cubic cobalt disilicide (CoSi2) (Fm-3m), chlorine atoms randomly occupying cobalt lattice sites, concentration 36% on the cobalt sublattice, 12.1 per 100 sites overall by PBEsol (remark: the lattice partly rebuilt itself on relaxing; a cell changed shape, which a film might not allow; not fully relaxed) -> shortest distance from Cl to the nearest Cl 2.71 Å, shortest distance from Cl to the nearest Co 2.26 Å, shortest distance from Cl to the nearest Si 2.12 Å, shortest distance from Co to the nearest Co 2.76 Å, shortest distance from Co to the nearest Si 2.12 Å, shortest distance from Si to the nearest Si 2.28 Å